Computed values

a free-standing (010) film of 6 cation layers cut from antipolar orthorhombic (Pbca) HfO2, indexed on a 10.0 × 5.2 × 5.0 Å cell, at -1.5% biaxial strain, bare
functional: r2SCAN+rVV10
remark: not checked against measurements
mean metal–ligand bond distance ⟨d⟩ in metal layer 1 numbered from the surface and averaged over the two faces: 2.052 Å
mean metal–ligand bond distance ⟨d⟩ in metal layer 2 numbered from the surface and averaged over the two faces: 2.114 Å
mean metal–ligand bond distance ⟨d⟩ in metal layer 3 numbered from the surface and averaged over the two faces: 2.122 Å

monoclinic InGaZnO₄ (IGZO) [P2/m, monoclinic], indium-on-gallium antisite defect (InGa), Ga and Zn ordered in rows, charge 0, atom: In with 5 O at 2.07 to 2.22 Å, part of the defect
functional: r2SCAN ΔSCF
remark: such values missed their lab check, which had only other elements
In 3d BE shift referenced to the mean over In sites in the pristine host: 0.10 eV
In 3d BE shift due to initial-state effects, relative to the pristine bulk value averaged over In sites: 0.11 eV
final-state term of the In 3d CLS (referenced to the mean of all In sites in the defect-free bulk): -0.01 eV